Simulation summary

Task: estimate the r²SCAN result for orthorhombic BiReO₄(TeO₃) (#31).
Answer: computed least direct gap 3.95 eV